First-principles data

* LiGa₂Br₆Cl (P2₁): r2SCAN+rVV10 shear modulus 4.8 GPa, Young's modulus 12 GPa
* intermetallic ZrNbNi₂Ga₂ (P6̄2m): r2SCAN shear modulus 83 GPa, Young's modulus 214 GPa
* ReGaSi (rhenium gallium silicide) (P3₂12): r2SCAN shear modulus 146.5 GPa, Young's modulus 363 GPa
* CrNiB (chromium nickel boride) (Cmcm): r2SCAN shear modulus 141 GPa, Young's modulus 345 GPa
* EuTaO₂N (P4/mmm): r2SCAN shear modulus 125 GPa, Young's modulus 315 GPa
* intermetallic K₃Au₃Bi₂ (P6₃mc): r2SCAN+rVV10 shear modulus 4 GPa, Young's modulus 11 GPa
* MnFeO₃(OH) (C2/m): r2SCAN+rVV10 shear modulus 124 GPa, Young's modulus 308 GPa
* intermetallic ZrCo₂Al₅ (I4/mmm): r2SCAN shear modulus 99.6 GPa, Young's modulus 239 GPa